DFT results

rev-vdW-DF2 run on Pt3Cu4 [R3] finished: E_form = -0.09 eV/atom
MACE-MPA-0 (machine-learned potential) run on zinc-blende AlAs, substitutional Br on the As site, 1 out of 27 finished: substitution energy = 0.43 eV